Calculated properties

Task: estimate the DFT (r2SCAN) result for B at a vacancy trap site in Ta (tantalum) in P42/mnm, no. 136 (lowest-energy Ta site) (remark: not checked against measurements).
Answer: log10 of the vacancies per host atom needed to trap half of the B (100 °C) -26.0, log10 of the vacancies per host atom needed to trap half of the B (400 °C) -15.1 and log10 of the vacancies per host atom needed to trap half of the B (800 °C) -10.1

Task: estimate the ωB97M-V/C-PCM//B3LYP-D4 result for the aqueous cleavage of the Si-H bond of SiH2(CH3)-H (a cluster model of hydrogen-rich SiC or SiCO) by water (3 further explicit waters, in pure water, direct path with no adduct) (remark: this method missed its lab check).
Answer: Gibbs energy of the reactant complex relative to the separated reactants (25 °C) 23.3 kJ/mol, Gibbs energy of the transition state relative to the separated reactants (Si-O forms, Si-H breaks and 4 H transfers, 25 °C) 145.4 kJ/mol and Gibbs energy of the product complex relative to the separated reactants (25 °C) -51.7 kJ/mol

Task: estimate the DFT (r2SCAN) result for Ni at the Rh(111)/β-Si3N4(0001) coincidence interface (areal solute density 1/1.56 nm⁻², commensurate 25:3 surface cells, θ = 30°, ε(Si3N4) = 2%, 2%) (remark: this method missed its lab check; an idealized interface, with no sites tried inside the Si3N4; the host has moments that may be an artifact; the fracture surfaces are metastable; includes a transfer of charge that parted faces wouldn't have).
Answer: Rice-Wang change in the work of separation per solute atom (negative if embrittling) (solute on the Si3N4 fracture surface) 0.52 eV and change in the work of separation per area (solute on the Si3N4 fracture surface) 0.05 J/m²

Task: estimate the TASK result for an O vacancy decorated with 2 H atoms in the interfacial region of Al2O3 on GaN(0001) (0.8 Å inside the a-Al2O3 layer, measured from interface 1 with the Ga-face (0001) of GaN) (remark: one site in one model; one charge is only metastable; the passivant doesn't stay bonded at the defect; the same calculation in HSE06 missed its lab check).
Answer: transition level above valence band of GaN (+3/+2) -0.91 eV

Task: estimate the rev-vdW-DF2 result for Ti(CH3NCH2)(N(CH3)2)Cl2 on Ti5Si3(0001) with mixed Si–Ti termination (remark: this method missed its lab check; the program warned about an electronic state; some starts fell apart, so it may be short-lived).
Answer: formation energy (against Ti(s), CH4(g), NH3(g), HCl(g) and H2(g)) -3.24 eV

Q: What does r²SCAN-D4/SMD//B3LYP-D4 give for HF2⁻-mediated Si–Ge bond scission in the SiGe model cluster SiF3-Ge(GeH3)3 in water (with 3 extra explicit water molecules and 1 M etchant, via an associative route) (remark: this method missed its lab check; no saddle was found, so a constrained structure stands in for it)?
A: The Gibbs energy of the first transition state relative to the separated reactants (Si-F forms, 25 °C) is 29.5 kJ/mol.

Q: What does DFT (r2SCAN) give for an O vacancy with added NH near the interface of SiO2 on the polar faces of 4H-SiC (0.7 Å into the amorphous SiO2 from interface 2, the C face, (000-1), of 4H-SiC against SiO2) (remark: one site in one model; one charge is only metastable; the passivant doesn't stay bonded at the defect; the same calculation in HSE06 missed its lab check)?
A: The transition level above valence band of 4H-SiC (+2/+1) is -1.85 eV.

Q: What does TASK on r²SCAN geometries give for InAlP2 (P-4m2) with Cd on 12.5% of the Al sites (1.4×10²¹ cm⁻³) (ordered alloy, periodic array of neutral dopants, at the undoped r2SCAN lattice, no spin-orbit coupling) (remark: not checked against measurements; the band edge that is followed isn't the host's outermost in this method)?
A: The calculated band gap of the undoped host is 2.574 eV.

Task: estimate the DFT (r2SCAN) result for cleavage along a (0001) plane doped with Cr at Ru sites in Ru (ruthenium) in P63/mmc, no. 194 (chromium sheet concentration 3.95/nm², equivalent to 1 in every 4 primitive planar cells, neutral supercell, split at an interlayer distance of 2.13 Å) (remark: this method missed its lab check; r2SCAN probably overstates the clean faces' magnetism).
Answer: change in the relaxed work of separation per Cr atom (its segregation energy from the crystal to the new surface, negative if it embrittles) -0.23 eV and relative change in the relaxed work of separation (from the pure crystal's) -2.5 %

Q: What does harmonic transition-state theory on optB88-vdW//rev-vdW-DF2 give for the elementary step N2H4* → NH2NH* + H* on PF3-covered Mo(110) with 3.6 preadsorbed PF3 per nm² (slab cell with a surface area of 1.12 nm²) (remark: the same calculation in rev-vdW-DF2 missed its lab check on clean surfaces' barriers; the barrier may be too high, as the path starts above the reactants' lowest state; any barrier to entering the layer is left out)?
A: The log10 of the reaction probability per collision from the gas (300 °C, if the layer doesn't block it) is 0.0.

Q: What does transition-state theory on r²SCAN+rVV10 give for the reaction WF6 → WF5* + F* (dissociative adsorption) on bare α-quartz SiO2(0001), closed by siloxane bridges (1.44 nm² cell) (remark: this method missed its lab check on barriers; may be largely strain)?
A: The log10 of the rate of crossing the barrier in s⁻¹ (from the gas at 1 Torr, per free site, 100 °C) is -30.4, the log10 of the rate of crossing the barrier in s⁻¹ (from the gas at 1 Torr, per free site, 200 °C) is -23.8, the log10 of the rate of crossing the barrier in s⁻¹ (from the gas at 1 Torr, per free site, 300 °C) is -19.5, the log10 of the rate of crossing the barrier in s⁻¹ (from the gas at 1 Torr, per free site, 400 °C) is -16.4, the log10 of the rate constant of crossing the barrier in s⁻¹ (from the adsorbed state, 100 °C) is -22.7 and the log10 of the rate constant of crossing the barrier in s⁻¹ (from the adsorbed state, 200 °C) is -15.5.

Q: What does DFT (r2SCAN) give for an O atom (bonded to 3 In and 2 Zn; 3.73 Å from the defect) at interstitial H (charge +1; as a hydroxyl; nearest metals Zn at 2.3 Å, In at 2.7 Å, Zn at 2.8 Å, In at 2.9 Å and Zn at 3.0 Å) in amorphous In-Zn oxide (In:Zn = 1:2) (remark: such values missed their lab check; a learned potential made the glass; includes a lasting rearrangement of the glass)?
A: The quadrupole coupling C_Q of ¹⁷O is 2.32 MHz and the field-gradient asymmetry η is 0.45.

Q: What does r²SCAN+rVV10//rev-vdW-DF2 give for AlH(CH3) adsorbed on Al-terminated Al3Ti(110) precovered with 15.0 F per nm² (1.4 nm² cell) (remark: the same calculation in rev-vdW-DF2 missed its lab check on clean surfaces; the surface itself rearranges; the layer has a lower arrangement that the search missed; may include a further rebuilding of the surface)?
A: The formation energy (against Al(s) and CH4(g)) is -0.21 eV.

Q: What does HISS give for the O interstitial near the amorphous Al2O3/monolayer MoS2 interface (2.1 Å into amorphous Al2O3 from interface 1, bonded to 1 Al + 1 O at charge +2 and to 2 Al + 1 H at charge -2) (remark: one site in one model; a metastable level in HSE06; includes a wider rearrangement of the stack; not converged with the cell's size; an unsure charge correction; its depth differs with its charge; the same calculation in HSE06 missed its lab check)?
A: The transition level above valence band of monolayer MoS2 (+2/+1) is 1.22 eV.

Task: estimate the r²SCAN+rVV10 result for a cluster of 6 aluminum atoms on the otherwise adsorbate-free (110) face of rutile TiO2 (most stable configuration found, no reaction with the surface) (remark: this method missed its lab check; a much lower form counts as reacted only by a slightly stretched bond; rests on an intact structure that is metastable against reacting with the surface; depends on the slab's thickness).
Answer: energy per atom relative to the bulk metal -0.14 eV and binding energy per atom against free atoms (positive if bound) 3.87 eV

Q: What does r²SCAN+rVV10 give for the polar Pca2₁ phase of HfO2 with 6.25 cat.% Er and compensating vacancies on 1.56% of O sites (biaxially strained (-2%) (001) film, single Hf30Er2O63 SQS, coherent polarization reversal, O-crossing path through Pbcm (cation planes traversed))?
A: The mean travel of the anions relative to the cations is 0.695 Å and the effective charge of an anion over its travel is -1.98 e.

Task: estimate the hybrid DFT (HSE06) result for Al on N's site in wurtzite AlN in P63mc (net spin 2 μB at charge +2 and 3 μB at charge +1) (remark: such barriers missed their lab check, and real ones can be far lower).
Answer: classical capture barrier from the configuration-coordinate curves (electron capture at charge +2) 1.33 eV, Marcus capture barrier (electron capture at charge +2) 0.55 eV and Marcus capture barrier (hole capture at charge +1) 0.50 eV

Q: What does DFT (r2SCAN) give for TiN (titanium nitride) in Fm-3m, no. 225 (under equibiaxial tensile strain in the (110) plane, relaxed along the normal) (remark: run without spin, though a magnetic state lies lower at the highest stress; past the first instability in r2SCAN)?
A: The mean in-plane true stress (at 8% biaxial strain) is 37.4 GPa.

Task: estimate the harmonic transition-state theory on RPBE//rev-vdW-DF2 result for the reaction SiH3N(CH3)2* → N(CH3)2* + SiH3* on Co/Si-terminated CoSi(100) precovered with 2.6 acac per nm² (1.56 nm² cell, acac: acetylacetonate) (remark: only an estimate, as no saddle converged; may be too fast, as any rise to the separated fragments isn't counted).
Answer: log10 of the reaction probability per collision from the gas (300 °C, if the layer doesn't block it) -22.2

Task: estimate the HSE06 ΔSCF result for an O atom (bonded to 2 Si at 1.61 to 1.70 Å with an angle of 160°; 1.7 Å from the defect's centre; at the Si/SiO2 interface at the channel's lower face) at a Si dangling bond (backed by two Si and one O) (charge -1; 0.1 Å into the Si from the Si/SiO2 interface at the channel's lower face) in a stack of Hf0.5Zr0.5O2/SiO2 on Si(001) (remark: atoms' shifts narrowly missed their lab check; one small model of the interface).
Answer: core-level O 1s binding-energy shift (relative to the same atom without the defect) -1.09 eV

Q: What does LC-ωPBE-D3(BJ)/SMD//B3LYP-D4 give for the Ga-O hydrolysis step in acidic wet etching of Ga2O3 (modeled by the GaF2(H2O)-OGa(OH)2(H2O) cluster) with aqueous H3O⁺ (hydrolysis reaction, 3 additional explicit waters, etchant concentration 1 mol/L) (remark: this method missed its lab check; the change with temperature is unreliable; the metal has fewer neighbors than in many solids, so may react far more easily than its film; the metal may hold too few waters; ωB97M-V's barriers on metals are below measured ones; forms with a further bridge, which can be much lower, were left out)?
A: The log10 of the Eyring rate per bond in s⁻¹ (80 °C, 1 mol/L of etchant) is 5.7.

Q: What does RPBE on r²SCAN geometries give for the recoil ejection of F from the surface of rearranged form of fluorinated β-Ga2O3(010), with terminal F and bridging F (kick 25° from the outward normal at a random open azimuth to the outermost F, which has 1 F-Ga bond to the surface, 1.37 nm² cell at 0 K) (remark: not checked against measurements)?
A: The frozen-atom removal energy (to take neutral F far away with every atom frozen) is 4.95 eV.

Task: estimate the TASK on r²SCAN geometries result for the Ia-3 phase of In2O3 with titanium incorporated at 1.56% of its indium sites (4.8×10²⁰ dopants per cm³) (ordered array of neutral impurities, 6 nearest-neighbor O, pure host's r2SCAN lattice, local symmetry 2, spin-orbit coupling neglected) (remark: not checked against measurements; another form is close in energy, and other methods may prefer it).
Answer: mean energy of the second-lowest Ti d level in the conduction band (above the valence band edge) 5.79 eV, bottom of the second-lowest Ti d level in the conduction band (above the valence band edge) 5.43 eV, top of the second-lowest Ti d level in the conduction band (above the valence band edge) 6.00 eV, filling of the second-lowest Ti d level in the conduction band 0.0 % and share on Ti of the second-lowest Ti d level in the conduction band 39 %

Q: What does rev-vdW-DF2 give for the reaction HfCpCl* → HfCl* + (Cp)* on Si-terminated HfSi(210) (axes b < c < a) (remark: this method missed its lab check; a much lower path may exist)?
A: The activation barrier from the adsorbed reactant is 2.08 eV.